Computed values

crystal; symmetry; case; functional; remark; work function [eV]
CaLa2Te3(10-10) slab; P-3m1; 11.7-Å-thick slab; PBEsol; -; 3.24
Rh2B(001) slab; Pnnm; 7.9-Å-thick slab; PBEsol; -; 5.15
HfZrSn; Pnma; (010) surface, 9.6 Å film; GAM; -; 4.00
CaPtZn3; -; (110) surface slab, ~10 Å slab cut parallel to {112} of the tetragonal parent structure, with La occupying the outermost Ca sites; HSE06; -; 3.21
NaCl-type SnAs(110) slab; -; 16.2-Å-thick slab; r2SCAN; -; 4.67
HfPtPdCu(100) slab; I-4m2; 9.9-Å-thick slab; SOGGA; -; 4.46
HfVO4; -; (001) film, about 10 Å thick ({110} on the underlying tetragonal axes), with S for the outermost O; HSE06; doubtful: the k-mesh, or the interpolation on it, may be too coarse; 7.10
FeIr3Ga2(101) slab; P4/mmm; 5.7-Å-thick slab; r2SCAN; -; 4.59
Zr3TaSe8; -; P(Se) center (site 4 of 4) in a sheet, x_P = 6.25%; LDA; doubtful; 5.36
Zr2AlSi2(100) slab; Immm; 5.8-Å-thick slab; PBEsol; -; 4.26
Pt5NiGeSi2(100) slab; I-4m2; 3.9-Å-thick slab; r2SCAN; -; 4.94
BaPtZn3; Cmc21; (010) surface, 18.0 Å film; vdW-DF-C09; doubtful: the cells may differ in a second way, such as a distortion that only some of them made, so their differences needn't come from the stated change; 1.66